{"compound": "MnP-type NiGe", "system": "-2% strain applied along the [001] axis", "method": "PET-OMAD-S (machine-learned potential)", "lowest zone-center optical phonon frequency (negative if imaginary) [1/cm]": 105.8}